Crystal  Space group  Method  Remark  Result
MoTeS  F-43m  r2SCAN+D4  -  ΔHf -0.61 eV atom⁻¹
BaFe₂Se₄  I4/m, #87  r2SCAN+rVV10  -  density 5.31 g/cm3; ΔE vs. competing phases -44 meV/atom; atomization energy per atom 4.28 eV atom⁻¹
Hf₅Re₂  P6₃/mmc, #194  r2SCAN meta-GGA  -  density 14.89 g/cm3; ΔE vs. competing phases 156 meV/atom; atomization energy per atom 6.78 eV atom⁻¹; DOS at EF 0.86 per eV per atom
CaCo₂B₂  Fddd, #70  DFT (PBE)  -  ΔHf -0.36 eV atom⁻¹
Cs₂TiS₅  P2₁, #4  r2SCAN+rVV10  -  density 3.18 g/cm3; atomization energy per atom 3.90 eV atom⁻¹
FeNiSb₂  Pnnm, #58  r2SCAN meta-GGA  -  calculated band gap 0.00 eV
Cs₂LiInF₆  R3̄m, #166  HSE06 hybrid DFT  -  calculated smallest direct band-gap energy Eg,dir 7.71 eV
MnGeAs2  I-42d  r2SCAN meta-GGA  -  density 4.91 g/cm3; ΔE vs. competing phases 62 meV/atom; atomization energy per atom 3.40 eV atom⁻¹
MnFeGe₃  P3m1, #156  DFT (PBE)  -  density 7.33 g/cm3; ΔE vs. competing phases 130 meV/atom; atomization energy per atom 3.98 eV atom⁻¹; DOS at EF 0.71 per eV per atom
KTaS3  P63mc  r2SCAN+rVV10  -  ΔHf -1.27 eV atom⁻¹
Ba₆Sr₄O  P4̄, #81  r2SCAN meta-GGA  -  ΔHf -0.49 eV atom⁻¹
Ba₄CoFe₃O₁₁  I4mm, #107  r2SCAN meta-GGA  -  maximum on-site magnetic moment 3.74 Bohr magnetons; magnetization 0.00 T; energy of the lowest non-ferromagnetic order relative to the ferromagnetic state -109 meV per magnetic atom
Na₃La₂(BO₃)₃  C2, #5  r2SCAN meta-GGA  -  ΔHf -2.87 eV atom⁻¹
Mg₂Ni₅O₈  Immm, #71  r2SCAN+U  the magnetic order is undecided  total magnetic moment per atom 0.14 Bohr magnetons per atom
Pb₂MgCdO₆  R3, #146  HSE06 hybrid DFT  -  calculated band gap 1.75 eV
Be₇BP₃  R3m, #160  r2SCAN+rVV10  -  density 2.27 g/cm3; ΔE vs. competing phases 70 meV/atom; atomization energy per atom 4.19 eV atom⁻¹